compound & case & method & remark & closest Zn···Zn contact within the cluster [Å] & shortest distance to a surface N atom [Å] & total Bader charge of the cluster [e] & total Hirshfeld spin moment of the cluster [μB] & cluster–support adhesion energy, E_adh (gas-phase cluster fixed in the adsorbed geometry as reference, positive for binding) [eV] \\
\hline
a 5-atom Zn cluster on bare β-Si3N4(0001) & lowest flat-lying form & r²SCAN+rVV10 & the surface is metastable, as it has a lower form & 2.53 & 1.92 & 1.88 & 0.0 & 9.41 \\